1. tellurium disulfide in P2<sub>1</sub>2<sub>1</sub>2<sub>1</sub>, (012) surface: r2SCAN+D4 surface energy 0.12 J/m²
2. tricalcium diphosphide in R-3c, (10-14) surface: DFT-r2SCAN surface energy 0.80 J/m²
3. Hf2ZrTaFe8 in P3m1, (0001) surface: DFT-r2SCAN surface energy 2.51 J/m²
4. FeCrB<sub>2</sub> in Pmc2<sub>1</sub>, (101) surface: DFT-PBEsol surface energy 3.47 J/m²
5. Be<sub>13</sub>Si<sub>3</sub>B<sub>6</sub>C<sub>2</sub> in P-4m2, (103) surface: DFT-r2SCAN (remark: may be polar) surface energy 1.62 J/m²
6. Be<sub>4</sub>P<sub>2</sub>S in I-4m2, (101) surface: DFT-r2SCAN surface energy 0.69 J/m²
7. MoV in Fd-3m, (211) surface: DFT-r2SCAN surface energy 3.18 J/m²
8. Mn<sub>2</sub>Be<sub>2</sub>Zn<sub>9</sub>As<sub>2</sub>Te<sub>10</sub> in P3m1, (01-12) surface: r2SCAN+rVV10 surface energy 0.75 J/m²
9. Mn3S4 in C2/m, (001) surface: r2SCAN+rVV10 surface energy 0.16 J/m²
10. Sn<sub>5</sub>OsRu<sub>8</sub>ReTa<sub>3</sub>Lu<sub>2</sub> in P1, (100) surface: DFT-r2SCAN surface energy 2.31 J/m²
11. S in Pnnm, (021) surface: r2SCAN+rVV10 surface energy 0.14 J/m²
12. gallium chloride in R-3c, (10-14) surface: DFT-r2SCAN surface energy 0.07 J/m²